Computed values

La₀.₅Y₀.₅ScO₃/NaTaO₃ heterostructure, strained to La₀.₅Y₀.₅ScO₃ (001) by a dielectric-dependent hybrid + SOC => barrier height for holes going from La₀.₅Y₀.₅ScO₃ to NaTaO₃ 0.119 eV, theoretical energy gap of La₀.₅Y₀.₅ScO₃ 6.313 eV, theoretical energy gap of NaTaO₃ 4.047 eV
Si₀.₀₉₃₇₅Ge₀.₉₀₆₂₅/Hg₀.₂₅Zn₀.₅Cd₀.₂₅S heterostructure, strained to GaAs (110) by HSE06 + SOC => barrier height for holes going from Si₀.₀₉₃₇₅Ge₀.₉₀₆₂₅ to Hg₀.₂₅Zn₀.₅Cd₀.₂₅S 1.761 eV, theoretical energy gap of Si₀.₀₉₃₇₅Ge₀.₉₀₆₂₅ 0.745 eV, theoretical energy gap of Hg₀.₂₅Zn₀.₅Cd₀.₂₅S 2.000 eV
PbHfO3/PbZr0.25Sn0.75O3 on PrScO3(001) by a dielectric-dependent hybrid + SOC => barrier height for holes going from PbHfO₃ to PbZr₀.₂₅Sn₀.₇₅O₃ 0.345 eV, theoretical energy gap of PbHfO₃ 3.424 eV, theoretical energy gap of PbZr₀.₂₅Sn₀.₇₅O₃ 3.399 eV
NaTa₀.₅Sb₀.₅O₃/LaAl₀.₅Sc₀.₅O₃ heterostructure, strained to LaAl₀.₅Sc₀.₅O₃ (001) by a dielectric-dependent hybrid + SOC => barrier height for holes going from NaTa₀.₅Sb₀.₅O₃ to LaAl₀.₅Sc₀.₅O₃ -0.481 eV, theoretical energy gap of NaTa₀.₅Sb₀.₅O₃ 5.165 eV, theoretical energy gap of LaAl₀.₅Sc₀.₅O₃ 6.399 eV
LaAl₀.₂₅Sc₀.₇₅O₃/La₀.₅Y₀.₅Al₀.₂₅Lu₀.₇₅O₃ heterostructure, strained to Ba₀.₅Ca₀.₅SnO₃ (001) by a dielectric-dependent hybrid + SOC => barrier height for holes going from LaAl₀.₂₅Sc₀.₇₅O₃ to La₀.₅Y₀.₅Al₀.₂₅Lu₀.₇₅O₃ -0.689 eV, theoretical energy gap of LaAl₀.₂₅Sc₀.₇₅O₃ 6.235 eV, theoretical energy gap of La₀.₅Y₀.₅Al₀.₂₅Lu₀.₇₅O₃ 6.282 eV
KTa0.75Nb0.25O3/Ba0.5Pb0.5SnO3 on PrScO3(001) by a dielectric-dependent hybrid + SOC => barrier height for holes going from KTa₀.₇₅Nb₀.₂₅O₃ to Ba₀.₅Pb₀.₅SnO₃ -0.060 eV, theoretical energy gap of KTa₀.₇₅Nb₀.₂₅O₃ 3.356 eV, theoretical energy gap of Ba₀.₅Pb₀.₅SnO₃ 3.124 eV
GaAs₀.₆₂₅Sb₀.₃₇₅/Hg₀.₃₁₂₅Mg₀.₆₈₇₅S heterostructure, strained to GaAs₀.₆₂₅Sb₀.₃₇₅ (110) by HSE06 + SOC => barrier height for holes going from GaAs₀.₆₂₅Sb₀.₃₇₅ to Hg₀.₃₁₂₅Mg₀.₆₈₇₅S 1.928 eV, theoretical energy gap of GaAs₀.₆₂₅Sb₀.₃₇₅ 0.757 eV, theoretical energy gap of Hg₀.₃₁₂₅Mg₀.₆₈₇₅S 2.460 eV
NaNbO₃/KTaO₃ heterostructure, strained to SrTiO₃ (001) by a dielectric-dependent hybrid + SOC => barrier height for holes going from NaNbO₃ to KTaO₃ 0.098 eV, theoretical energy gap of NaNbO₃ 3.481 eV, theoretical energy gap of KTaO₃ 3.854 eV
YAl₀.₂₅In₀.₇₅O₃/Sr₀.₅Pb₀.₅TiO₃ heterostructure, strained to Sr₀.₅Pb₀.₅TiO₃ (001) by a dielectric-dependent hybrid + SOC => barrier height for holes going from YAl₀.₂₅In₀.₇₅O₃ to Sr₀.₅Pb₀.₅TiO₃ -0.868 eV, theoretical energy gap of YAl₀.₂₅In₀.₇₅O₃ 5.331 eV, theoretical energy gap of Sr₀.₅Pb₀.₅TiO₃ 2.560 eV
β-In₀.₂₅Ga₁.₇₅O₃/β-Al₀.₂₅Ga₁.₇₅O₃ heterostructure, strained to β-In₀.₂₅Ga₁.₇₅O₃ (2̄01) by a dielectric-dependent hybrid + SOC (remark: this method failed a lab check: barrier for holes) => barrier height for holes going from β-In₀.₂₅Ga₁.₇₅O₃ to β-Al₀.₂₅Ga₁.₇₅O₃ 0.071 eV
Zn₀.₅₆₂₅Cd₀.₄₃₇₅Se₀.₃₇₅Te₀.₆₂₅/InAs heterostructure, strained to InAs (110) by HSE06 + SOC => barrier height for holes going from Zn₀.₅₆₂₅Cd₀.₄₃₇₅Se₀.₃₇₅Te₀.₆₂₅ to InAs -0.282 eV, theoretical energy gap of Zn₀.₅₆₂₅Cd₀.₄₃₇₅Se₀.₃₇₅Te₀.₆₂₅ 1.436 eV, theoretical energy gap of InAs 0.300 eV
MgS₀.₄₃₇₅Te₀.₅₆₂₅/GaSb heterostructure, strained to GaSb (110) by HSE06 + SOC => barrier height for holes going from MgS₀.₄₃₇₅Te₀.₅₆₂₅ to GaSb -1.770 eV, theoretical energy gap of MgS₀.₄₃₇₅Te₀.₅₆₂₅ 2.817 eV, theoretical energy gap of GaSb 0.593 eV
Na₀.₅Ag₀.₅NbO₃/LaGa₀.₅In₀.₅O₃ heterostructure, strained to KTa₀.₂₅Nb₀.₇₅O₃ (001) by a dielectric-dependent hybrid + SOC => barrier height for holes going from Na₀.₅Ag₀.₅NbO₃ to LaGa₀.₅In₀.₅O₃ 0.629 eV, theoretical energy gap of Na₀.₅Ag₀.₅NbO₃ 2.604 eV, theoretical energy gap of LaGa₀.₅In₀.₅O₃ 5.365 eV
β-AlIn₀.₅Ga₀.₅O₃/β-Al₀.₂₅Ga₁.₇₅O₃ heterostructure, strained to β-Al₀.₂₅Ga₁.₇₅O₃ (010) by a dielectric-dependent hybrid + SOC (remark: this method failed a lab check: barrier for holes) => barrier height for holes going from β-AlIn₀.₅Ga₀.₅O₃ to β-Al₀.₂₅Ga₁.₇₅O₃ -0.082 eV
PbHf₀.₇₅Ti₀.₂₅O₃/LaSc₀.₇₅Y₀.₂₅O₃ heterostructure, strained to PbHf₀.₇₅Ti₀.₂₅O₃ (001) by a dielectric-dependent hybrid + SOC => barrier height for holes going from PbHf₀.₇₅Ti₀.₂₅O₃ to LaSc₀.₇₅Y₀.₂₅O₃ 0.806 eV, theoretical energy gap of PbHf₀.₇₅Ti₀.₂₅O₃ 3.374 eV, theoretical energy gap of LaSc₀.₇₅Y₀.₂₅O₃ 6.301 eV
PbHf₀.₂₅Ti₀.₇₅O₃/NaNbO₃ heterostructure, strained to NaNbO₃ (001) by a dielectric-dependent hybrid + SOC => barrier height for holes going from PbHf₀.₂₅Ti₀.₇₅O₃ to NaNbO₃ 1.313 eV, theoretical energy gap of PbHf₀.₂₅Ti₀.₇₅O₃ 2.401 eV, theoretical energy gap of NaNbO₃ 3.531 eV